Simulation summary

crystal & system & theory & remark & result \\
\hline
a 2-atom Co cluster on bare GaAs(110) & lowest form found, including any reaction with the surface & rev-vdW-DF2 & the same calculation in r2SCAN+rVV10 missed its lab check; an atom lies within the surface; it reacts with the surface, and a lower structure may well be missing & island binding energy per atom with respect to well-separated adatoms (> 0 if bound) 0.51 eV; ΔE per atom relative to bulk metal 1.31 eV; average binding energy per atom of the supported cluster, free-atom reference (positive = bound) 3.86 eV \\
4-atom ruthenium nucleus on the surface of monolayer WSe₂ & lowest form found, unreacted with the surface & r²SCAN+rVV10 & this method missed its lab check & island binding energy per atom with respect to well-separated adatoms (> 0 if bound) 1.24 eV; dissociation energy for loss of one atom as an isolated adatom 2.45 eV; ΔE per atom relative to bulk metal 3.27 eV; average binding energy per atom of the supported cluster, free-atom reference (positive = bound) 3.40 eV \\